Calculated properties

Calculations on BaSrP2O7 [P21] with r2SCAN+rVV10 yield a total magnetic moment per atom of 0.00 Bohr magnetons per atom.

With r2SCAN, we obtain for K2Cu9S6 [#89] a total magnetic moment per atom of 0.00 Bohr magnetons per atom.

With r2SCAN, we obtain for Cs2Ba2Te3 [#199] a total magnetic moment per atom of 0.00 Bohr magnetons per atom.

With r2SCAN, we obtain for YNpMg2Ni8 [R3m] a total magnetic moment per atom of 0.20 Bohr magnetons per atom.

Calculations on Ra2Ca2Bi2O [P63/mmc] with r2SCAN+rVV10 yield a total magnetic moment per atom of 0.00 Bohr magnetons per atom.

Calculations on NaNi2MnO6 [C2] with r2SCAN+U yield a total magnetic moment per atom of 0.00 Bohr magnetons per atom.

With HSE06+D3, we obtain for PbAl2Te4 [I-42m] a total magnetic moment per atom of 0.00 Bohr magnetons per atom.

Calculations on ZnGeWO6 [P312] with r2SCAN+rVV10 yield a total magnetic moment per atom of 0.00 Bohr magnetons per atom.

With r2SCAN, we obtain for KSb(PO4)2 [#148] a total magnetic moment per atom of 0.00 Bohr magnetons per atom.

Calculations on LiScMg2 [Fm-3m] with r2SCAN yield a total magnetic moment per atom of 0.00 Bohr magnetons per atom.

Calculations on LaAc3 [Pm-3m] with PBE yield a total magnetic moment per atom of 0.00 Bohr magnetons per atom.

With r2SCAN+rVV10, we obtain for Pb2CdO2Cl2 [#12] a total magnetic moment per atom of 0.00 Bohr magnetons per atom.

With r2SCAN, we obtain for Pt2CuZn [#139] a total magnetic moment per atom of 0.00 Bohr magnetons per atom.

Calculations on CaCuSb [#129] with r2SCAN yield a total magnetic moment per atom of 0.00 Bohr magnetons per atom.

With PBE, we obtain for KBaPt [Cmcm] a total magnetic moment per atom of 0.00 Bohr magnetons per atom.

Calculations on SmPdAu2 [#123] with r2SCAN (remark: 4f moments left out) yield a total magnetic moment per atom of 0.00 Bohr magnetons per atom.

With r2SCAN, we obtain for Ti3Cd2C2 [#166] a total magnetic moment per atom of 0.00 Bohr magnetons per atom.

Calculations on Ba(BrO3)2·H2O [#15] with r2SCAN yield a total magnetic moment per atom of 0.00 Bohr magnetons per atom.

With r2SCAN+rVV10, we obtain for PbLu2Se4 [#62] a total magnetic moment per atom of 0.00 Bohr magnetons per atom.

Calculations on ThTe2I2 [C2/m] with vdW-DF3-opt2 yield a total magnetic moment per atom of 0.00 Bohr magnetons per atom.

Calculations on Ba3Al3Si [Imm2] with r2SCAN yield a total magnetic moment per atom of 0.10 Bohr magnetons per atom.

With r2SCAN+rVV10, we obtain for Lu2HgS4 [#2] a total magnetic moment per atom of 0.00 Bohr magnetons per atom.

With r2SCAN+rVV10, we obtain for BaYInTe4 [#62] a total magnetic moment per atom of 0.00 Bohr magnetons per atom.

Calculations on UPt3 [Pm-3m] with r2SCAN yield a total magnetic moment per atom of 0.55 Bohr magnetons per atom.